DFT results

Compound & Space group & System & Functional & Remark & Result \\
\hline
nickel orthovanadate (Ni$_{3}$V$_{2}$O$_{8}$) & Cmce & F atom occupying an O lattice site (site 2 of 3), substituted fraction x = 1/16 & r²SCAN+rVV10 & doubtful: the run may have ended in a false, metastable or unconverged electronic or spin state & substitution energy 0.0 eV \\
PbZn$_{3}$SSe$_{3}$ & Pmm2 & - & r2SCAN & - & volume 25 Å³/atom \\
PuNiC2 & Amm2 & (010) surface, 4.5 Å film & HSE06 & - & density of states within about 0.2 eV of the Fermi level 0.147 states/eV per atom; spin polarisation near the Fermi level 20.00 %; largest spin moment on one atom 4.490 μB \\
B2 VRu & Pm-3m & Cr substituting for V, 1 in 16 & r2SCAN & doubtful: the cells may be in different spin or electronic states, so their differences needn't come from the stated change & density of states within about 0.4 eV of the Fermi level 0.963 states/eV per atom; spin polarisation near the Fermi level 56.36 %; net spin moment of the cell 14.4 μB \\
BaCuSbSe$_{3}$ & P$\bar{1}$ & Sn atom occupying a Sb lattice site, substituted fraction x = 1/6 & PBEsol & - & substitution energy -0.2 eV \\
Ta$_{5}$Sb$_{4}$ & I4/m & neutral vacancy on the Ta sublattice (13-fold site), cell size N$_{atoms}$ = 27 & r²SCAN-L & - & density of states within about 0.4 eV of the Fermi level 0.483 states/eV per atom \\
SrBeSbH & P3m1 & - & HSEsol & - & computed widest gap near the Fermi level 1.963 eV; computed gap between filled and empty levels 1.963 eV \\
Cr$_{2}$Co$_{3}$Ni$_{3}$ & Pmmm & - & r²SCAN+rVV10 & - & density of states within about 0.4 eV of the Fermi level 1.194 states/eV per atom; spin polarisation near the Fermi level 23.80 %; largest spin moment on one atom 2.193 μB \\
Zr$_{2}$RhNiCu$_{2}$In$_{2}$ & P$\bar{4}$m2 & - & HSE06 & - & density of states within about 0.4 eV of the Fermi level 0.448 states/eV per atom \\
Ti$_{4}$AuAsN$_{2}$ (11$\bar{2}$0) surface & P$\bar{6}$m2 & film thickness 4.6 Å & PBEsol & - & surface energy 2.0 J/m2 \\
TiNbWAl5 & P4/mmm & Zn substituting for Al (next to 6 Al, 2 Nb, 2 Ti and 2 W), 1 in 20 & r2SCAN & - & substitution energy 0.2 eV \\
Cr$_{2}$SnSi$_{3}$ & C2 & - & PBEsol+DMFT & - & computed band gap 0.0 eV \\